DFT results

ZrSiC2 (R3m), uniaxial [0001] strain of +1.5% | r2SCAN | average Poisson strain -0.364 %
Hf2Ge2SeS (P4mm) | PET-OMAD-S (machine-learned potential) | minimum optical phonon frequency ω_min at the Γ point (imaginary modes negative) 87.17 cm⁻¹
NaBiCl4, sheet, under an in-plane biaxial strain of +1% | PBEsol+D3 | VBM depth below vacuum 7.46 eV
MgCd2Zn3O6 (P3m1), +2% (0001) biaxial strain | HSE06 | calculated band gap 1.66 eV
Li5Fe2Ir2O10 (C2) | r2SCAN | largest local magnetic moment (spin contribution) 4.020 μ_B
hexagonal La2O3 | PBEsol (remark: doubtful) | electron effective mass m* 1.28 m_e
CuPt-ordered GaP0.5As0.5, with the lattice vectors of Al2PAs | GFN1-xTB (tight binding) | minimum optical phonon frequency ω_min at the Γ point (imaginary modes negative) 50.10 cm⁻¹
MnSe (R-3m) | LDA | net magnetic moment μ 0.00 μ_B/atom